DFT results

| Crystal | Theory | r²SCAN linear spin-splitting constant α_CBM [eV Å] | Linear-in-k spin-splitting parameter of the valence band edge from r²SCAN [eV Å] | Valley splitting Δv of the valence band edge at the r²SCAN level [meV] |
|---|---|---|---|---|
| LiGaGe-type lithium zinc antimonide | r²SCAN with spin-orbit coupling | 0.40 | 0.82 | 0.000 |